Relaxed structures from a DFT study of a free-standing (010) film of 2 cation layers cut from polar orthorhombic (Pca21) ZrO2; polar axis c, with 2 H2O taken up on each face per 27 Å² cell

They can include metastable forms, forms that only their symmetry keeps from distorting, and reference structures, such as a clean host or a free molecule. Many lattices were held, and may come from another functional. Learned potentials proposed many of the starting structures, and made any amorphous part.

A film (8 H, 12 O and 4 Zr atoms), relaxed in r2SCAN+rVV10:
24
Lattice="5.0847 0 0 0 5.2732 0 0 0 20.5" pbc="T T F"
H 4.879 3.666 7.018
H 2.336 4.252 7.018
H 4.202 0.46 7.298
H 1.66 2.185 7.298
O 4.012 3.292 7.266
O 1.47 4.625 7.266
O 4.343 0.639 8.233
O 1.801 2.007 8.232
Zr 1.229 0.133 9.093
Zr 3.771 2.513 9.093
O 5.068 3.907 10.036
O 2.526 4.013 10.036
O 2.507 1.27 10.464
O 5.049 1.376 10.464
Zr 1.261 2.77 11.407
Zr 3.804 5.15 11.407
O 3.231 3.275 12.268
O 0.688 4.643 12.268
O 3.56 0.656 13.234
O 1.018 1.989 13.234
H 3.371 3.097 13.202
H 0.828 4.82 13.203
H 2.694 1.029 13.482
H 0.153 1.616 13.482

A film (8 H, 12 O and 4 Zr atoms), relaxed in r2SCAN+rVV10:
24
Lattice="5.0847 0 0 0 5.2732 0 0 0 20.6" pbc="T T F"
H 3.296 3.736 7.019
H 0.753 4.196 7.024
H 4.147 0.461 7.413
H 1.606 2.198 7.409
O 4.09 3.282 7.355
O 1.546 4.654 7.356
O 4.321 0.642 8.341
O 1.779 2.023 8.338
Zr 1.23 0.142 9.188
Zr 3.772 2.527 9.188
O 5.079 3.915 10.137
O 2.536 4.024 10.137
O 2.521 1.288 10.555
O 5.064 1.379 10.556
Zr 1.272 2.778 11.505
Zr 3.814 5.162 11.505
O 3.242 3.284 12.364
O 0.698 4.652 12.367
O 3.57 0.665 13.333
O 1.028 1.997 13.332
H 3.384 3.104 13.298
H 0.836 4.823 13.304
H 2.703 1.036 13.581
H 0.163 1.623 13.581
